formula	system	theory	remark	In 3d5/2 binding energy (referenced to the vacuum level of the adsorbate-free surface, calibrated to one measured line) [eV]
clean InP(110)	In atom (in C2H6In; bonded to 2 C, and to P and In of the surface) of reacted InMe3 (split into C2H6In (on In and P) and CH3 (on P)), adsorbed at a surface density of 0.68 × 10¹⁴ per cm²	HSE06 ΔSCF on r²SCAN+rVV10 geometries	its lab check passed, but had no case like this; its calibration, in a metal, may not carry over; other products may be lower	448.42
clean (101)-oriented anatase-type TiO2 surface	In atom (bonded to 3 C, and to O of the surface) of intact adsorbed InMe3, adsorbed at a surface density of 0.86 × 10¹⁴ per cm²	HSE06 ΔSCF on r²SCAN+rVV10 geometries	its lab check passed, but had no case like this; its calibration, in a metal, may not carry over	448.99
clean bixbyite In2O3(111) surface	surface In atom (bonded to 4 O, and to O of the adsorbate; 0.9 Å below the adsorbate-free surface's top heavy atom) beside adsorbed atomic O, adsorbed at a surface density of 0.56 × 10¹⁴ per cm²	r²SCAN ΔSCF on r²SCAN+rVV10 geometries	its calibration, in a metal, may not carry over; a bond of the surface opens	449.08